Simulation summary

Sc2GeSe [No. 166]; r2SCAN; mean CLTE (1000 K): 12.5 ×10⁻⁶ K⁻¹; mean CLTE (1300 K): 12.4 ×10⁻⁶ K⁻¹
LaCu7O12 [No. 204]; r2SCAN; mean CLTE (100 K): 2.5 ×10⁻⁶ K⁻¹; mean CLTE (200 K): 6.0 ×10⁻⁶ K⁻¹; mean CLTE (300 K): 7.9 ×10⁻⁶ K⁻¹; mean CLTE (400 K): 8.9 ×10⁻⁶ K⁻¹; mean CLTE (500 K): 9.5 ×10⁻⁶ K⁻¹; mean CLTE (700 K): 10.0 ×10⁻⁶ K⁻¹
rock-salt manganese mononitride [No. 225]; r2SCAN; mean CLTE (1000 K): 11.9 ×10⁻⁶ K⁻¹; mean CLTE (1300 K): 12.1 ×10⁻⁶ K⁻¹
antiperovskite Sr3SnO [No. 221]; r2SCAN+rVV10; mean CLTE (100 K): 10.7 ×10⁻⁶ K⁻¹; mean CLTE (200 K): 13.7 ×10⁻⁶ K⁻¹; mean CLTE (300 K): 14.6 ×10⁻⁶ K⁻¹; mean CLTE (400 K): 15.0 ×10⁻⁶ K⁻¹; mean CLTE (500 K): 15.1 ×10⁻⁶ K⁻¹; mean CLTE (700 K): 15.3 ×10⁻⁶ K⁻¹